## Al2CO (R3m, no. 160)
GGA-PBE results
heat of formation: -1.09 eV atom⁻¹

## MgO (P4/mmm)
LDA results
heat of formation: -2.55 eV atom⁻¹
experimental value: MgO (Fm-3m): formation enthalpy = -601.6 kJ/mol

## Pt2BC2 (I4/mmm, no. 139)
r²SCAN results
heat of formation: 0.92 eV atom⁻¹

## HfTa3Si4 (Pm, no. 6)
GGA-PBEsol results
heat of formation: -0.57 eV atom⁻¹

## Ca2FeTaO6 (I4/m, no. 87)
RPBE results
remark: not the ground state; doubtful: it includes the strain energy of another functional's geometry
heat of formation: -2.62 eV atom⁻¹

## Mg2CdO3 (Immm)
BLYP results
heat of formation: -2.40 eV atom⁻¹

## Hf2Si3CGe4 (R3m, no. 160)
GGA-PBEsol results
heat of formation: 0.18 eV atom⁻¹

## LaSi2 (P4132, no. 213)
rSCAN results
remark: doubtful: it includes the strain energy of another functional's geometry
heat of formation: -0.50 eV atom⁻¹
experimental value: LaSi2 (I41/amd): formation enthalpy = -183 kJ/mol (298 K)

## zinc-blende SiC
GGA-PBE results
remark: doubtful: it includes the strain energy of another functional's geometry
heat of formation: -0.27 eV atom⁻¹
experimental value: formation enthalpy = -66.9 kJ/mol (3C, 300 K)

## TmSm2Co2Al9 (Immm)
GGA-PBE results
heat of formation: -0.46 eV atom⁻¹

## WO2S (P4/mmm)
PW91 results
remark: doubtful: it includes the strain energy of another functional's geometry
heat of formation: -1.47 eV atom⁻¹

## ZnHgSSe (P3m1)
MACE-MPA-0 (machine-learned potential) results
heat of formation: -0.45 eV atom⁻¹